Calculated properties

We ran r²SCAN+rVV10 on a Ca dopant on a Mg site (Ca_Mg) in ordered Mg0.75Cd0.25Te (P-43m) (chemically ordered alloy) and found that its Q_Bader(Ca), q = 0 is 1.46 e.

We ran r²SCAN+rVV10 on a neutral Ca atom on Ga's site in bare GaN(11-20) (periodic surface cell, 1.14 nm²) and found that its net atomic charge of Ca from Bader analysis, second layer is 1.46 e, its Bader partial charge on calcium in the 3rd atomic layer is 1.45 e, its Bader charge of the Ca atom in the fourth atomic layer is 1.45 e and its Bader charge of Ca in layer 5 is 1.45 e.